Simulation summary

In2Pd6B (Fm-3m)
functional: PBEsol
wavenumber of the lowest-lying optical phonon at the Brillouin zone centre (negative if imaginary): 61.90 cm-1

Y2NiAl4Si2 (I4/mmm)
functional: MACE-MPA-0 (machine-learned potential)
C44: 58.45 GPa
Poisson's ratio (Voigt–Reuss–Hill average): 0.234
v_L (polycrystal): 6.524 km/s
isotropic aggregate V_S: 3.844 km/s
Debye temperature Θ_D from the average sound velocity: 482.6 K

La2Ti2O7 (C2/m)
functional: DD-r²SCANH
computed minimum direct energy gap: 6.806 eV
experimental value: La2Ti2O7 (monoclinic perovskite, P21): band gap 3.8 eV

LaZrN2 (P4/mmm)
functional: PBEsol
cell volume per atom: 14.8 Å³/atom

TiCrIrZn (F-43m)
functional: PBEsol
Poisson's ratio (Voigt–Reuss–Hill average): 0.295
v_L (polycrystal): 5.442 km/s
isotropic aggregate V_S: 2.932 km/s
Debye temperature Θ_D from the average sound velocity: 406.5 K

ordered In0.4Ga0.6P0.8As0.2 (Cm), -1% strain applied along the [100] axis
functional: MACE-MPA-0 (machine-learned potential)
E(ε) − E(0): 0.792 meV per atom
σ (uniaxial, tension positive): -1.072 GPa

TiCoNi2 (P4/mmm)
functional: PBEsol
m_L (most magnetic element): 0.027 μ_B

FePdAl2 (P4/mmm)
functional: HSE06
wavenumber of the lowest-lying optical phonon at the Brillouin zone centre (negative if imaginary): 148.0 cm-1